Compound	Case	Functional	Remark	Result
a-Si3N4 slab terminated by NH2 (4.3 nm⁻²) and NH (4.3 nm⁻²)	(benzene)(1,3-cyclohexadiene)ruthenium adsorbed, slab cell with a surface area of 1.16 nm²	rev-vdW-DF2//r2SCAN+rVV10	not checked against measurements; one patch of a glass that a learned potential made; the slab has a lower form	energy of molecular adsorption, with negative values meaning bound -0.79 eV
unsupported 5-cation-layer Hf0.5Zr0.5O2 (010) slab cleaved from the antipolar Pbca phase	bare slab with cations ordered in alternating Hf and Zr planes, Miller indices for a 10.0 × 5.2 × 5.1 Å cell	r2SCAN+rVV10	not checked against measurements; the k-mesh can miss a band edge	electron affinity χ referenced to the bulk CBM on the side with the higher vacuum level 4.61 eV; bulk-referenced electron affinity (lower-vacuum-level side) 3.73 eV
bare Mo(110)	MoCl5 adsorbed on a full inhibitor layer of benzenethiol (bound by PhSH → C6H5* + S* + ½ H2; 2.0 per nm²), less one molecule per cell,, 1.54 nm² cell	transition-state theory on optB88-vdW//r2SCAN+rVV10	not checked against measurements; with estimated vibrations	Arrhenius E_des for intact molecular desorption at 400 °C 6.04 eV; log10 of the rate coefficient for molecular desorption in s⁻¹ at 250 °C -40.1; log10 of the rate coefficient for molecular desorption in s⁻¹ at 400 °C -27.1; log10 of the rate coefficient for molecular desorption in s⁻¹ at 550 °C -18.9
a-InGaZnO4 at a low density of 5.53 g/cm³	Zn atom (bonded to 4 O; 2.86 Å from the defect) at interstitial H (charge -1; as H on metal; nearest metals Ga at 1.7 Å, Ga at 2.0 Å, Zn at 2.9 Å, Ga at 2.9 Å and Ga at 3.4 Å)	r2SCAN	such values missed their lab check; a learned potential made the glass; usually not the lowest form at this charge; includes a lasting rearrangement of the glass; the sign means little, as η is near 1	C_Q(⁶⁷Zn) 12.1 MHz; EFG tensor asymmetry 0.99
Ca-Si co-doped wurtzite AlN with 8.33% Ca and 8.33% Si on the cation sites	stress-free, Al40Ca4Si4N48 SQS supercell, one configuration	r2SCAN+rVV10	-	ECN(N) 3.7; mean bond length around N 1.883 Å
amorphous phase of In-Ga-Zn-O with 1:2:1 cation stoichiometry	O atom (neighbours Ga at 1.81 Å (which has 4 O), Ga at 1.89 Å (5 O), Zn at 2.07 Å (5 O), Zn at 2.43 Å (5 O); 2.55 Å from the defect) at an O vacancy holding one H (charge -1; as H on metal; the missing O was bonded to 1 In, 2 Ga and 1 Zn; nearest metals Ga at 1.6 Å, In at 1.8 Å, Ga at 2.1 Å, Zn at 2.6 Å and Zn at 3.6 Å)	HSE06 ΔSCF on r2SCAN geometries	not checked against measurements; a learned potential made the glass; metals trap two of the electrons, and in HSE06 such forms are almost never as stable as charge +1; without the cell's charged background, about 0.2 eV higher per unit of positive charge	O 1s binding energy relative to the average for oxygen in the defect-free film -0.75 eV
unsupported (100) nanosheet comprising 8 cationic layers of t-HfO2 (P42/nmc)	indexing cell 3.6 Å × 3.6 Å × 5.2 Å, HCl uptake of 1 per 37 Å² per side	r2SCAN+rVV10	not checked against measurements; rough, as the bare film leaves this phase	ΔE per adsorbed HCl with respect to the clean film (negative when adsorption is favored) -2.053 eV
silanol-terminated SiO2 (α-cristobalite, (101) face) with 4.9 single ≡Si–OH sites per nm²	C atom (in C2H8AlHfO3; bonded to 3 H and Al; one of 2 alike) of the adsorbed product of the step Hf-O-H* + AlMe3 → Hf-O-AlMe2* + CH4 (earlier: HfCl4 binds at O-H and loses Cl as HCl, then H2O replaces the grafted group's Cl with OH, releasing HCl (three times)), surface concentration Γ = 0.61 nm⁻²	PBEsol ΔSCF on r2SCAN+rVV10 geometries	not checked against measurements; the product may have lower forms	shift in C 1s binding energy from that of C bonded to 3 H and Al in gaseous trimethylaluminum (TMA) -0.45 eV